First-principles data

- tetragonal CuIn$_{3}$P$_{2}$Te$_{2}$ in No. 115: r2SCAN+rVV10 formation energy -0.3 eV/atom
- monoclinic Gd$_{4}$Lu$_{2}$Al$_{9}$SiO$_{23}$N in No. 5: r2SCAN meta-GGA formation energy -3.4 eV/atom